cubic ZrMo2(110) on an orthorhombic Ca2Si(011) substrate
functional: r2SCAN+rVV10 with HSE06 band edges
remark: this method failed a lab check: a barrier's change between two metals on one substrate
Schottky barrier to the conduction band: 0.30 eV
Schottky barrier to the valence band: 0.38 eV

I4/mmm Pt2Si(101) on P21/m V2O5(001)
functional: r2SCAN+rVV10 with HSE06 band edges
remark: this method failed a lab check: a barrier's change between two metals on one substrate
Schottky barrier to the conduction band: 0.33 eV
Schottky barrier to the valence band: 2.50 eV

cubic LaPt2(110) on a cubic MgSc2S4(110) substrate
functional: r2SCAN+rVV10 with HSE06 band edges
remark: this method failed a lab check: a barrier's change between two metals on one substrate
Schottky barrier to the conduction band: 0.47 eV
Schottky barrier to the valence band: 2.14 eV

TiNi3/6H-SiC(0001) interface
functional: r2SCAN with HSE06 band edges
remark: this method failed its lab check
Schottky barrier to the conduction band: 1.44 eV
Schottky barrier to the valence band: 1.47 eV

Zr5Ge3/ZnO(0001) interface
functional: r2SCAN with HSE06 band edges
remark: this method failed its lab check
Schottky barrier to the conduction band: -1.32 eV
Schottky barrier to the valence band: 3.82 eV

PtTe2/Ge(001) interface
functional: r2SCAN with HSE06 band edges
remark: this method failed its lab check
Schottky barrier to the conduction band: 0.43 eV
Schottky barrier to the valence band: 0.22 eV

monolayer ZrS3 on TiN(110)
functional: r2SCAN+rVV10 with HSE06 band edges
remark: the sheet didn't stay whole; this method failed a lab check: a barrier's change between two contacts, against spectra
Schottky barrier to the conduction band: 0.332 eV
Schottky barrier to the valence band: 1.691 eV

α-FeSi2/InGaP2(001) interface
functional: r2SCAN with HSE06 band edges
remark: this method failed a lab check: a barrier's change between two contacts on one III–V crystal; this method failed a lab check: a barrier's change between two nitrides or other such compounds on Si or Ge
Schottky barrier to the conduction band: 0.96 eV
Schottky barrier to the valence band: 0.77 eV

Pt7Cu on ZnO(000-1)
functional: r2SCAN with HSE06 band edges
remark: this method failed its lab check
Schottky barrier to the conduction band: 0.46 eV
Schottky barrier to the valence band: 2.04 eV

tetragonal Ta5Ge3(101) on a hexagonal AgCoO2(0001) substrate
functional: r2SCAN+rVV10 with HSE06 band edges
remark: this method failed a lab check: a barrier's change between two metals on one substrate
Schottky barrier to the conduction band: 0.42 eV
Schottky barrier to the valence band: 2.38 eV

Fe(110) on top of wurtzite-structured GaN(11−20)
functional: r2SCAN+rVV10 with HSE06 band edges
Schottky barrier to the conduction band: 1.02 eV
observed: Fe on GaN: Schottky barrier for electrons 0.85 eV (n-type, chemically cleaned, air-exposed, I-V)

Ag(111) on PbF2(111) (fluorite structure)
functional: r2SCAN+rVV10 with HSE06 band edges
Schottky barrier to the conduction band: 2.26 eV